Simulation summary

Crystal & System & Method & Remark & Passivation reaction energy (negative if exothermic) exchanging atoms with rhombohedral Sb and Si (Fermi level at mid-gap of Si0.75Ge0.25) [eV] \\
\hline
SiO2 on Si0.75Ge0.25(110) strained to the silicon lattice & Si dangling bond (backed by three Si, a centre of the Pb family) with Sb in place of the Si near the interface, within Si0.75Ge0.25, 0.8 Å from interface no. 2 & r²SCAN & one site in one model; not checked against measurements & -0.70 \\